Relaxed structures from a DFT study of Sr on Hf's site in HfZrO4 (P-1)

They can include metastable forms and reference structures, such as a clean host or a free molecule. Learned potentials proposed many of the starting structures, and made any amorphous part.

A periodic cell (Hf11O48SrZr12, charge -2), relaxed in r2SCAN with forces of up to 0.20 eV/Å left:
72
Lattice="-6.0065 5.1987 -5.2178 -6.0416 -5.2094 -5.2139 -3.3502 0.0228 10.493" pbc="T T T"
O -8.496 -0.885 -6.937
Zr -10.249 0.202 -6.724
Hf -7.352 -2.407 -6.284
Hf -7.331 2.837 -6.287
O -9.076 1.775 -6.034
O -10.93 -1.279 -5.299
O -6.415 -4.024 -5.214
O -6.27 1.335 -5.083
O -11.374 1.291 -5.041
O -8.077 3.47 -4.395
O -8.106 -1.787 -4.345
Hf -9.835 -2.819 -4.111
Hf -9.811 2.404 -4.112
Zr -12.054 -0.219 -3.668
Zr -6.943 -0.205 -3.669
O -8.651 0.883 -3.415
O -10.471 -1.364 -2.698
O -5.308 3.828 -2.697
O -5.463 -1.205 -2.527
O -10.93 1.353 -2.481
O -5.837 1.392 -2.481
O -5.946 -3.932 -2.341
O -2.503 -0.852 -1.777
O -7.623 4.316 -1.775
O -12.76 -0.869 -1.739
O -7.737 -0.907 -1.75
Zr -9.389 0.221 -1.478
Zr -4.255 0.22 -1.496
Zr -14.496 0.264 -1.467
Hf -6.458 2.824 -1.066
Hf -6.477 -2.382 -1.045
O -8.221 -3.432 -0.784
O -8.173 1.741 -0.785
O -3.092 1.796 -0.82
O -10.041 -1.285 -0.081
O -4.884 -1.271 -0.041
O -5.382 1.273 0.137
O -10.485 1.274 0.15
O -12.305 -1.821 0.883
O -7.216 -1.749 0.864
O -7.176 3.432 0.855
Hf -8.954 -2.805 1.118
Hf -8.941 2.415 1.111
Zr -0.853 -0.19 1.523
Zr -11.165 -0.232 1.593
Zr -6.036 -0.205 1.562
O -7.816 -4.383 1.749
O -7.775 0.879 1.804
O -2.643 0.854 1.782
O -12.902 0.635 1.877
O -9.549 -1.344 2.532
O -4.445 -1.349 2.529
O -9.54 3.866 2.562
O -10.067 -3.795 2.736
O -4.939 1.364 2.745
O -10.075 1.39 2.776
O -6.743 -0.819 3.488
Zr -3.324 0.233 3.722
Zr -8.505 0.262 3.746
Hf -5.558 -2.367 4.148
O -7.243 -3.447 4.232
Hf -5.568 2.819 4.168
O -7.302 1.772 4.446
O -3.835 -1.248 5.106
O -9.287 -1.113 5.107
O -9.073 3.938 5.18
O -4.484 1.287 5.347
O -6.039 -1.716 6.017
Sr -8.032 -2.711 6.405
Hf -8.035 2.409 6.374
Zr -5.093 -0.181 6.78
O -6.902 0.838 7.042

A periodic cell (Hf11O48SrZr12), relaxed in r2SCAN with forces of up to 0.34 eV/Å left:
72
Lattice="-6.0065 5.1987 -5.2178 -6.0416 -5.2094 -5.2139 -3.3502 0.0228 10.493" pbc="T T T"
O -8.61 -0.74 -7.154
Zr -10.367 0.148 -6.553
Hf -7.416 -2.362 -6.322
Hf -7.38 2.807 -6.286
O -9.143 1.765 -6.088
O -6.42 -3.978 -5.21
O -10.967 -1.28 -5.244
O -6.286 1.314 -5.093
O -11.399 1.284 -4.978
O -8.19 -1.677 -4.451
O -8.106 3.476 -4.398
Hf -9.842 -2.811 -4.093
Hf -9.822 2.42 -4.093
Sr -4.676 -2.66 -4.03
Zr -6.962 -0.197 -3.681
Zr -12.086 -0.218 -3.587
O -8.653 0.904 -3.404
O -10.495 -1.356 -2.676
O -5.245 3.899 -2.709
O -5.492 -1.163 -2.498
O -5.845 1.43 -2.482
O -10.913 1.391 -2.429
O -5.804 -3.939 -2.333
O -12.823 -0.978 -1.759
O -7.782 -0.978 -1.802
O -7.596 4.316 -1.807
O -2.512 -0.835 -1.745
Zr -9.366 0.217 -1.485
Zr -4.265 0.232 -1.471
Zr -14.533 0.171 -1.373
Hf -6.481 2.815 -1.051
Hf -6.469 -2.354 -1.014
O -3.13 1.851 -0.84
O -8.141 -3.496 -0.696
O -8.138 1.712 -0.749
O -10.045 -1.285 -0.077
O -4.896 -1.269 -0.014
O -10.413 1.283 0.161
O -5.38 1.279 0.173
O -13.006 0.533 0.396
O -7.248 -1.684 0.842
O -7.211 3.494 0.846
O -12.3 -1.838 0.919
Hf -8.932 -2.824 1.159
Hf -8.908 2.417 1.159
Zr -11.102 -0.254 1.464
Zr -0.857 -0.192 1.505
Zr -6.033 -0.212 1.593
O -2.584 0.933 1.819
O -7.743 0.907 1.881
O -7.747 -4.259 1.964
O -9.598 -1.326 2.506
O -4.409 -1.314 2.55
O -9.536 3.879 2.602
O -10.07 -3.797 2.777
O -4.92 1.347 2.78
O -10.11 1.371 2.759
O -6.785 -0.97 3.513
Zr -3.278 0.263 3.737
Zr -8.515 0.252 3.767
Hf -5.387 -2.296 4.203
Hf -5.577 2.782 4.188
O -7.035 -3.646 4.512
O -7.282 1.703 4.498
O -3.801 -1.242 5.109
O -9.305 -1.146 5.096
O -9.133 3.886 5.202
O -4.446 1.287 5.379
O -5.954 -1.771 6.096
Hf -8.042 2.394 6.392
Zr -5.106 -0.155 6.825
O -6.92 0.812 7.061

A periodic cell (Hf11O48SrZr12, charge +2), relaxed in r2SCAN with forces of up to 0.35 eV/Å left:
72
Lattice="-6.0065 5.1987 -5.2178 -6.0416 -5.2094 -5.2139 -3.3502 0.0228 10.493" pbc="T T T"
O -8.553 -0.967 -7.016
Zr -10.245 0.151 -6.825
Hf -7.341 2.794 -6.341
Hf -7.371 -2.265 -6.195
O -9.066 1.676 -6.084
O -10.951 -1.334 -5.352
O -11.454 1.247 -5.275
O -6.285 1.377 -5.102
O -8.204 3.486 -4.543
O -8.181 -1.686 -4.388
Hf -9.858 2.341 -4.245
O -6.112 -3.756 -4.114
Hf -9.838 -2.819 -4.118
Zr -12.058 -0.278 -3.796
Zr -6.952 -0.172 -3.675
O -8.65 0.951 -3.396
O -10.48 -1.387 -2.741
O -5.405 3.828 -2.723
O -6.011 -3.847 -2.61
O -11.01 1.275 -2.649
O -5.499 -1.193 -2.545
O -5.836 1.381 -2.468
O -2.686 -1.062 -1.974
O -12.703 -0.944 -1.825
O -7.78 -0.897 -1.791
O -7.74 4.249 -1.765
Zr -9.427 0.192 -1.527
Zr -4.326 0.228 -1.456
Zr -14.287 0.155 -1.439
Hf -6.523 -2.295 -1.081
Hf -6.512 2.772 -1.052
O -8.214 -3.434 -0.79
O -2.939 1.631 -0.738
O -8.209 1.678 -0.743
O -10.036 -1.314 -0.09
O -4.928 -1.267 -0.078
O -10.567 1.255 0.072
O -5.379 1.287 0.15
O -12.36 -1.789 0.84
O -7.209 -1.71 0.815
O -7.272 3.445 0.816
Hf -8.865 -2.757 1.132
Hf -8.947 2.31 1.139
Zr -11.168 -0.254 1.533
Zr -1.027 -0.35 1.564
Zr -6.009 -0.2 1.565
O -7.806 -4.368 1.792
O -7.756 0.865 1.84
O -12.883 0.686 1.854
O -2.683 0.862 1.857
O -9.585 -1.377 2.538
O -4.458 -1.406 2.454
O -9.547 3.877 2.558
O -10.084 1.346 2.742
O -4.96 1.325 2.803
O -9.971 -3.844 3.15
O -6.778 -0.917 3.459
Zr -3.346 0.3 3.733
Zr -8.485 0.242 3.751
Hf -5.583 -2.507 3.888
Hf -5.55 2.779 4.188
O -7.265 -3.453 4.369
O -7.303 1.748 4.467
O -3.997 -1.428 5.033
O -9.224 -1.116 5.166
O -9.188 4.065 5.162
O -4.417 1.262 5.484
O -5.315 -1.415 5.73
Hf -8.061 2.418 6.354
Sr -7.465 -2.34 6.518
O -6.909 0.865 7.078
Zr -5.024 0.14 7.156

A periodic cell (Hf11O48SrZr12, charge +1, atomic moments summing to 0.9 μB), relaxed in r2SCAN with forces of up to 0.91 eV/Å left:
72
Lattice="-6.0065 5.1987 -5.2178 -6.0416 -5.2094 -5.2139 -3.3502 0.0228 10.493" pbc="T T T"
O -8.603 -0.769 -7.168
Zr -10.363 0.138 -6.55
Hf -7.415 -2.369 -6.314
Hf -7.397 2.799 -6.289
O -9.133 1.74 -6.089
O -10.965 -1.293 -5.25
O -6.384 -3.982 -5.232
O -6.28 1.311 -5.094
O -11.392 1.277 -4.977
O -8.195 -1.673 -4.463
O -8.115 3.484 -4.419
Hf -9.84 -2.815 -4.096
Hf -9.819 2.414 -4.097
Sr -4.7 -2.653 -4.02
Zr -6.97 -0.202 -3.683
Zr -12.076 -0.217 -3.59
O -8.645 0.915 -3.389
O -10.502 -1.354 -2.673
O -5.243 3.903 -2.721
O -5.491 -1.155 -2.504
O -5.838 1.429 -2.483
O -10.915 1.38 -2.419
O -5.798 -3.947 -2.335
O -12.85 -0.991 -1.762
O -7.79 -1.003 -1.815
O -2.531 -0.859 -1.785
O -7.602 4.294 -1.824
Zr -9.35 0.211 -1.482
Zr -4.266 0.231 -1.468
Zr -14.6 0.141 -1.424
Hf -6.48 2.81 -1.052
Hf -6.466 -2.361 -1.02
O -3.111 1.825 -0.828
O -8.122 -3.526 -0.678
O -8.125 1.697 -0.734
O -12.952 1.38 -0.641
O -10.039 -1.293 -0.067
O -4.894 -1.278 -0.022
O -10.4 1.281 0.176
O -5.376 1.273 0.17
O -12.972 0.506 0.501
O -7.248 -1.677 0.829
O -7.214 3.513 0.839
O -12.329 -1.764 0.88
Hf -8.914 -2.834 1.15
Hf -8.882 2.409 1.157
Zr -11.009 -0.241 1.516
Zr -0.866 -0.198 1.504
Zr -6.025 -0.22 1.583
O -2.566 0.945 1.825
O -7.728 0.907 1.899
O -7.722 -4.228 2.01
O -9.568 -1.348 2.522
O -4.405 -1.318 2.543
O -9.553 3.87 2.582
O -10.084 -3.813 2.755
O -4.908 1.342 2.772
O -10.091 1.358 2.769
O -6.786 -1.007 3.511
Zr -3.268 0.258 3.728
Zr -8.488 0.245 3.785
Hf -5.356 -2.3 4.195
Hf -5.558 2.785 4.158
O -7.257 1.699 4.515
O -9.302 -1.151 5.101
O -3.809 -1.243 5.111
O -9.144 3.882 5.188
O -4.451 1.298 5.371
O -5.997 -1.765 6.051
Hf -8.081 2.396 6.387
Zr -5.12 -0.161 6.799
O -6.889 0.875 7.062

A periodic cell (Hf23O96SrZr24, charge -2), relaxed in r2SCAN:
144
Lattice="4.2063 -10.4216 -5.2528 -4.2767 -10.3946 5.2606 -6.9153 -0.0147 -10.4522" pbc="T T T"
Zr -3.568 -10.624 -14.179
O -2.605 -9.167 -12.829
O -4.351 -11.332 -12.256
O -4.42 -6.142 -12.248
Zr -0.901 -10.225 -11.999
Hf -3.154 -12.816 -11.553
Hf -3.148 -7.61 -11.536
O -4.878 -13.879 -11.257
O -4.883 -8.684 -11.249
O -6.719 -11.68 -10.555
O -1.572 -11.714 -10.577
O -6.641 -1.315 -10.554
O -6.717 -6.495 -10.549
O -2.026 -9.142 -10.31
O -3.894 -12.164 -9.644
O -3.888 -6.963 -9.639
Hf -5.612 -8.041 -9.361
Hf -0.468 -8.034 -9.381
Hf -5.583 -2.833 -9.364
Sr -5.63 -18.358 -9.321
Hf -5.625 -13.231 -9.349
Zr -2.684 -15.83 -8.952
Zr -7.895 -15.822 -8.902
Zr -7.847 -10.639 -8.92
Zr -2.694 -10.642 -8.944
Zr -2.673 -5.451 -8.939
Zr -7.833 -5.437 -8.912
O -4.471 -14.769 -8.663
O 0.695 -9.561 -8.691
O -4.413 -9.543 -8.662
O -4.415 -4.363 -8.671
O -1.108 -11.768 -7.966
O -6.242 -6.571 -7.953
O -1.084 -6.583 -7.955
O -6.238 -11.756 -7.948
O -6.228 -1.401 -7.931
O -6.419 -16.813 -7.761
O -6.773 -14.215 -7.708
O -1.6 -14.241 -7.718
O -6.706 -9.072 -7.743
O -1.596 -9.066 -7.718
O -6.724 -3.869 -7.71
O -3.451 -16.487 -7.022
O -8.566 -11.306 -7.011
O -3.409 -11.286 -7.015
O 1.716 -11.278 -7.034
O -8.551 -6.057 -6.995
O -3.371 -6.082 -7.021
Zr -0.019 -10.193 -6.752
Zr -5.197 -15.404 -6.731
Zr -5.152 -10.195 -6.74
Zr -5.117 -4.987 -6.741
Hf -2.285 -18.002 -6.333
Hf -7.4 -12.793 -6.292
Hf -2.255 -12.801 -6.309
Hf -7.357 -7.592 -6.324
Hf -2.227 -7.605 -6.308
O -9.033 -8.693 -6.234
O 1.123 -8.641 -6.068
O -4.009 -19.063 -6.047
O -9.121 -13.883 -6.009
O -3.971 -13.863 -6.032
O -3.937 -8.683 -6.034
O -3.924 -3.476 -6.02
O -0.713 -16.894 -5.355
O -5.625 -6.468 -5.37
O -5.824 -16.904 -5.277
O -5.808 -11.707 -5.335
O -0.685 -11.689 -5.343
O -0.666 -6.485 -5.339
O -6.291 -14.353 -5.099
O -1.16 -14.337 -5.108
O -6.261 -9.15 -5.119
O -1.156 -9.144 -5.106
O -6.255 -3.918 -5.101
O -1.121 -3.938 -5.109
O -7.84 -6.923 -4.465
O -3.017 -17.363 -4.421
O -8.099 -12.226 -4.369
O -3.001 -12.156 -4.405
O 2.129 -12.143 -4.433
O -2.964 -6.972 -4.395
O 2.121 -6.97 -4.415
O -2.949 -1.77 -4.386
Hf -4.727 -13.228 -4.135
Hf 0.41 -13.213 -4.147
Hf -4.722 -8.012 -4.146
Hf 0.416 -8.028 -4.137
Hf -4.683 -2.81 -4.126
Zr -1.833 -15.842 -3.707
Zr -6.945 -10.649 -3.665
Zr -1.818 -10.63 -3.699
Zr -1.799 -5.431 -3.703
O 1.559 -14.736 -3.457
O -3.564 -14.74 -3.429
O -8.664 -9.779 -3.359
O 1.569 -9.556 -3.448
O -3.552 -9.543 -3.43
O -3.533 -4.344 -3.426
O -0.254 -16.965 -2.755
O -5.329 -11.784 -2.699
O -0.238 -11.769 -2.724
O -5.325 -6.551 -2.706
O -0.237 -6.567 -2.725
O -0.767 -19.44 -2.551
O -5.862 -14.264 -2.476
O -0.746 -14.251 -2.492
O -0.728 -9.054 -2.49
O -5.851 -9.044 -2.492
O -0.723 -3.838 -2.491
O -2.569 -16.49 -1.801
O -2.533 -11.267 -1.77
O -2.511 -6.06 -1.767
O -7.611 -11.298 -1.691
Zr -4.276 -15.395 -1.5
Zr 0.83 -15.368 -1.517
Zr -4.272 -10.18 -1.508
Zr 0.868 -10.189 -1.521
Zr -4.242 -4.969 -1.494
Zr 0.856 -4.984 -1.507
Hf -1.39 -18.008 -1.077
Hf -1.369 -12.792 -1.068
Hf -1.354 -7.594 -1.074
Hf -1.323 -2.368 -1.07
Hf -6.474 -12.808 -1.045
O -3.093 -13.865 -0.792
O -3.092 -8.64 -0.82
O -3.053 -3.44 -0.796
O 0.016 -16.739 -0.178
O -4.919 -11.679 -0.079
O -0.456 -19.633 -0.006
O -0.291 -14.268 0.144
O -5.407 -9.124 0.109
O -0.283 -9.123 0.121
O -0.256 -3.925 0.13
O -2.119 -12.155 0.826
O -2.111 -6.95 0.832
Hf -3.844 -13.206 1.119
Hf -3.836 -8.016 1.096
Zr -6.05 -10.614 1.547
O -2.7 -9.582 1.734
O -2.702 -14.724 1.824
O -4.478 -11.752 2.533
Zr -3.381 -10.143 3.727

A periodic cell (Hf23O96SrZr24), relaxed in r2SCAN with forces of up to 0.12 eV/Å left:
144
Lattice="4.2063 -10.4216 -5.2528 -4.2767 -10.3946 5.2606 -6.9153 -0.0147 -10.4522" pbc="T T T"
Zr -3.583 -10.639 -14.191
O -2.472 -9.186 -12.833
O -4.331 -11.34 -12.262
O -4.455 -6.17 -12.264
Zr -1.02 -10.286 -11.838
Hf -3.194 -12.845 -11.541
Hf -3.159 -7.587 -11.523
O -4.877 -13.922 -11.242
O -4.847 -8.718 -11.231
O -6.72 -11.694 -10.553
O -6.691 -1.378 -10.556
O -1.618 -11.723 -10.533
O -6.724 -6.515 -10.546
O -2.042 -9.158 -10.27
O -3.895 -6.943 -9.651
O -3.913 -12.176 -9.632
Hf -5.614 -8.036 -9.373
Hf -0.48 -8.023 -9.372
Hf -5.596 -2.85 -9.36
Sr -5.606 -18.297 -9.264
Hf -5.647 -13.232 -9.342
Zr -7.924 -15.821 -8.905
Zr -2.689 -15.806 -8.922
Zr -2.718 -10.656 -8.897
Zr -7.856 -10.639 -8.913
Zr -7.846 -5.455 -8.912
Zr -2.67 -5.441 -8.936
O -4.487 -14.788 -8.666
O 0.687 -9.55 -8.699
O -4.412 -4.356 -8.666
O -4.412 -9.531 -8.649
O -1.113 -11.782 -7.953
O -1.086 -6.578 -7.958
O -6.21 -6.53 -7.954
O -6.25 -11.735 -7.945
O -6.18 -1.351 -7.943
O -6.448 -16.798 -7.742
O -1.6 -14.254 -7.704
O -6.777 -14.207 -7.715
O -1.595 -9.063 -7.705
O -6.697 -9.027 -7.733
O -6.733 -3.851 -7.708
O -8.612 -11.402 -7.071
O 1.689 -11.315 -7.067
O -3.458 -16.483 -7.014
O -3.412 -11.289 -6.996
O -8.578 -6.189 -6.976
O -3.354 -6.048 -7.012
Zr -5.132 -10.18 -6.757
Zr -5.088 -4.947 -6.751
Zr -5.199 -15.4 -6.725
Zr -0.027 -10.197 -6.749
Hf -2.302 -18.016 -6.342
Hf -7.418 -12.826 -6.301
Hf -2.245 -12.812 -6.293
Hf -2.217 -7.596 -6.306
Hf -7.186 -7.515 -6.306
O -4.068 -19.072 -6.14
O 1.135 -8.672 -6.052
O -3.954 -3.394 -6.059
O -9.12 -13.915 -5.983
O -3.977 -13.856 -6.033
O -8.828 -8.878 -5.984
O -3.925 -8.662 -6.04
O -5.605 -6.453 -5.391
O -5.829 -16.911 -5.273
O -0.724 -16.906 -5.349
O -5.822 -11.699 -5.345
O -0.686 -11.692 -5.331
O -0.658 -6.465 -5.338
O -6.291 -14.354 -5.101
O -1.172 -14.344 -5.095
O -6.196 -9.134 -5.135
O -1.154 -9.135 -5.097
O -6.244 -3.913 -5.09
O -1.167 -3.892 -5.137
O -8.773 -9.894 -4.895
O -3.016 -1.675 -4.49
O -3.034 -17.386 -4.44
O -8.101 -12.236 -4.353
O -3.01 -12.153 -4.402
O 2.106 -12.141 -4.432
O -7.761 -6.98 -4.415
O -2.957 -6.954 -4.399
O 2.111 -6.957 -4.433
Hf -4.715 -13.246 -4.14
Hf 0.399 -13.232 -4.128
Hf -4.687 -7.994 -4.131
Hf 0.414 -8.027 -4.133
Hf -4.679 -2.814 -4.109
Zr -6.883 -10.665 -3.815
Zr -1.843 -15.864 -3.707
Zr -1.815 -10.632 -3.699
Zr -1.793 -5.415 -3.714
O -3.573 -14.754 -3.433
O 1.572 -14.743 -3.417
O -3.547 -9.522 -3.42
O 1.603 -9.528 -3.422
O -3.525 -4.318 -3.429
O -5.38 -11.751 -2.751
O -0.26 -16.981 -2.745
O -0.241 -11.773 -2.718
O -5.327 -6.553 -2.698
O -0.245 -6.565 -2.728
O -0.765 -19.468 -2.534
O -0.748 -14.266 -2.486
O -5.869 -14.229 -2.482
O -5.901 -9.055 -2.531
O -0.716 -9.063 -2.485
O -0.736 -3.835 -2.503
O -7.732 -11.161 -1.919
O -2.584 -16.502 -1.808
O -2.563 -11.284 -1.799
O -2.526 -6.076 -1.784
Zr -4.289 -15.379 -1.497
Zr 0.809 -15.394 -1.507
Zr -4.277 -10.167 -1.522
Zr 0.87 -10.195 -1.513
Zr -4.249 -4.994 -1.482
Zr 0.837 -4.99 -1.508
Hf -1.4 -18.018 -1.075
Hf -1.376 -12.786 -1.074
Hf -6.528 -12.732 -1.109
Hf -1.363 -7.596 -1.078
Hf -1.362 -2.399 -1.074
O -3.093 -13.872 -0.787
O -3.074 -8.687 -0.776
O -3.066 -3.47 -0.771
O 0.035 -16.774 -0.156
O -4.958 -11.663 -0.118
O -0.408 -19.63 0.008
O -0.305 -14.277 0.14
O -5.415 -9.117 0.104
O -0.272 -9.128 0.122
O -0.27 -3.955 0.131
O -2.166 -12.09 0.782
O -2.132 -6.928 0.81
Hf -3.864 -13.197 1.094
Hf -3.837 -8.024 1.115
Zr -6.062 -10.595 1.543
O -2.707 -14.689 1.832
O -2.626 -9.469 1.9
O -4.476 -11.739 2.526
Zr -3.402 -10.254 3.777

A periodic cell (Hf23O96SrZr24, charge +2), relaxed in r2SCAN:
144
Lattice="4.2063 -10.4216 -5.2528 -4.2767 -10.3946 5.2606 -6.9153 -0.0147 -10.4522" pbc="T T T"
Zr -3.693 -10.765 -14.083
O -2.625 -9.075 -13.021
O -4.46 -6.117 -12.279
O -4.358 -11.348 -12.202
Zr -0.829 -10.242 -12.033
Hf -3.144 -12.835 -11.515
Hf -3.203 -7.513 -11.528
O -4.868 -8.687 -11.281
O -4.859 -13.912 -11.246
O -6.707 -11.706 -10.571
O -1.564 -11.714 -10.576
O -6.738 -6.465 -10.585
O -6.735 -1.138 -10.556
O -2.061 -9.13 -10.451
O -3.932 -6.885 -9.684
O -3.865 -12.217 -9.605
Hf -5.648 -13.223 -9.372
Hf -5.602 -8.035 -9.426
Hf -0.482 -8.028 -9.417
Hf -5.581 -2.792 -9.383
O -7.016 -19.353 -9.253
Sr -5.071 -17.952 -9.217
Zr -7.831 -10.675 -9.001
Zr -2.687 -10.622 -8.976
Zr -7.909 -15.823 -8.915
Zr -7.836 -5.403 -8.945
Zr -2.68 -5.428 -8.922
Zr -2.653 -15.499 -8.665
O -4.55 -14.869 -8.705
O -4.398 -9.51 -8.677
O 0.745 -9.465 -8.641
O -4.41 -4.274 -8.64
O -6.227 -11.757 -7.978
O -1.095 -11.716 -7.974
O -6.26 -6.582 -8.018
O -1.138 -6.564 -7.957
O -6.237 -1.39 -7.924
O -6.451 -16.815 -7.754
O -6.717 -9.128 -7.841
O -1.614 -9.043 -7.775
O -6.761 -14.215 -7.704
O -1.558 -14.15 -7.666
O -6.738 -3.868 -7.704
O -3.594 -16.647 -7.173
O -8.522 -11.317 -7.078
O -3.406 -11.262 -7.032
O 1.682 -11.292 -7.048
O -8.582 -6.128 -7.025
O -3.48 -6.105 -7.031
Zr -5.138 -10.215 -6.759
Zr -0.018 -10.157 -6.766
Zr -5.11 -4.891 -6.783
Zr -5.265 -15.392 -6.688
Hf -7.395 -7.72 -6.591
Hf -2.263 -17.998 -6.313
Hf -7.383 -12.798 -6.302
Hf -2.255 -12.723 -6.27
Hf -2.266 -7.606 -6.321
O -3.941 -13.907 -6.065
O -9.075 -8.673 -6.116
O -3.965 -19.106 -6.003
O -9.132 -13.843 -6.007
O -3.972 -8.689 -6.006
O 1.222 -8.703 -5.992
O -3.911 -3.437 -6.03
O -0.711 -16.882 -5.352
O -5.797 -11.714 -5.352
O -5.781 -6.625 -5.43
O -0.712 -6.484 -5.36
O -5.857 -16.877 -5.267
O -0.683 -11.66 -5.331
O -6.306 -9.152 -5.154
O -6.31 -14.33 -5.09
O -1.17 -14.322 -5.113
O -1.166 -9.111 -5.14
O -6.207 -3.949 -5.081
O -1.141 -3.921 -5.123
O -7.109 -6.662 -4.778
O -3.083 -17.274 -4.494
O 2.061 -6.884 -4.47
O 2.088 -12.189 -4.446
O -8.14 -12.139 -4.421
O -3.017 -12.13 -4.413
O -3.044 -6.933 -4.42
O -2.924 -1.7 -4.405
Hf -4.725 -13.214 -4.136
Hf 0.372 -13.232 -4.142
Hf -4.706 -8.071 -4.094
Hf 0.403 -8.021 -4.149
Hf -4.616 -2.733 -4.135
Zr -1.85 -15.81 -3.744
Zr -6.933 -10.64 -3.687
Zr -1.8 -10.615 -3.699
Zr -1.817 -5.422 -3.726
O 1.55 -14.742 -3.454
O -3.578 -14.713 -3.421
O 1.534 -9.569 -3.423
O -3.544 -9.546 -3.417
O -3.545 -4.317 -3.422
O -8.613 -9.656 -3.335
O -0.302 -16.958 -2.763
O -0.254 -6.555 -2.752
O -5.328 -11.776 -2.701
O -0.245 -11.776 -2.724
O -5.362 -6.483 -2.704
O -5.886 -14.257 -2.481
O -0.757 -14.265 -2.497
O -5.831 -9.031 -2.467
O -0.752 -9.046 -2.513
O -0.749 -3.824 -2.51
O -0.701 -19.47 -2.269
O -2.625 -16.5 -1.854
O -2.524 -11.255 -1.773
O -2.509 -6.058 -1.784
O -7.619 -11.309 -1.726
Zr -4.321 -15.374 -1.504
Zr 0.831 -15.372 -1.529
Zr -4.243 -10.176 -1.473
Zr 0.824 -10.181 -1.526
Zr -4.177 -4.971 -1.469
Zr 0.826 -4.944 -1.531
Hf -1.449 -17.861 -1.088
Hf -6.436 -12.782 -1.057
Hf -1.39 -12.814 -1.089
Hf -1.354 -7.582 -1.099
Hf -1.342 -2.351 -1.091
O -3.11 -13.874 -0.802
O -3.099 -8.619 -0.81
O -3.049 -3.437 -0.796
O 0.074 -16.787 -0.155
O -4.906 -11.651 -0.077
O -0.298 -14.281 0.129
O -0.281 -9.125 0.07
O -0.251 -3.859 0.124
O -5.391 -9.08 0.205
O -2.128 -12.154 0.796
O -2.104 -6.938 0.821
Hf -3.854 -13.204 1.111
Hf -3.804 -7.986 1.125
Zr -6.024 -10.581 1.596
O -2.672 -9.563 1.744
O -2.695 -14.684 1.831
O -4.457 -11.749 2.537
Zr -3.257 -10.207 3.69

A periodic cell (Hf11O48SrZr12, charge +2), relaxed in r2SCAN with forces of up to 0.88 eV/Å left:
72
Lattice="-6.0065 5.1987 -5.2178 -6.0416 -5.2094 -5.2139 -3.3502 0.0228 10.493" pbc="T T T"
O -8.608 -0.774 -7.174
Zr -10.367 0.149 -6.57
Hf -7.429 -2.353 -6.32
Hf -7.4 2.8 -6.293
O -9.126 1.74 -6.085
O -6.394 -3.966 -5.262
O -10.973 -1.274 -5.25
O -6.274 1.338 -5.098
O -11.39 1.292 -4.981
O -8.213 -1.651 -4.472
O -8.122 3.507 -4.431
Hf -9.849 -2.804 -4.096
Hf -9.822 2.43 -4.099
Sr -4.74 -2.639 -4.046
Zr -6.973 -0.179 -3.688
Zr -12.069 -0.179 -3.592
O -8.644 0.938 -3.38
O -10.526 -1.337 -2.667
O -5.255 3.905 -2.714
O -5.505 -1.143 -2.505
O -5.839 1.439 -2.489
O -10.923 1.373 -2.418
O -5.811 -3.937 -2.34
O -12.885 -0.985 -1.752
O -7.804 -1.016 -1.831
O -2.542 -0.861 -1.808
O -7.618 4.284 -1.833
Zr -9.347 0.219 -1.479
Zr -4.278 0.234 -1.473
Hf -6.467 2.817 -1.058
Hf -6.468 -2.36 -1.02
O -3.116 1.825 -0.83
O -8.11 -3.548 -0.656
O -8.107 1.695 -0.724
O -12.913 1.147 -0.522
O -10.022 -1.292 -0.064
O -4.897 -1.269 -0.025
O -10.382 1.284 0.171
O -5.381 1.288 0.168
O -7.261 -1.654 0.816
O -12.914 0.551 0.759
O -7.236 3.558 0.85
O -12.33 -1.744 0.854
Hf -8.919 -2.826 1.146
Hf -8.884 2.412 1.153
Zr -10.979 -0.234 1.525
Zr -0.863 -0.182 1.505
Zr -6.023 -0.211 1.579
O -2.562 0.965 1.829
O -7.72 0.924 1.904
O -7.694 -4.156 2.08
O -9.552 -1.356 2.54
O -4.417 -1.32 2.546
O -9.576 3.877 2.562
O -10.124 -3.815 2.719
O -4.907 1.348 2.767
O -10.081 1.358 2.768
O -6.799 -1.016 3.511
Zr -8.679 -5.036 3.744
Zr -3.277 0.258 3.724
Zr -8.487 0.247 3.788
Hf -5.369 -2.323 4.186
Hf -5.541 2.789 4.164
O -7.25 1.716 4.5
O -3.839 -1.25 5.1
O -9.326 -1.123 5.102
O -9.144 3.914 5.184
O -4.456 1.301 5.353
O -6.031 -1.781 6.024
Hf -8.086 2.426 6.38
Zr -5.151 -0.162 6.762
O -6.904 0.884 7.038
